Simulation summary

Formula	Symmetry	Case	Method	Remark	Result
barium selenite	P2_1/m	-	PBEsol	-	computed smallest direct gap 3.764 eV
intermetallic WPt2	Immm	biaxially strained by +3% in the (001) plane	PBEsol	without LO-TO splitting	highest zone-center phonon frequency 192 cm⁻¹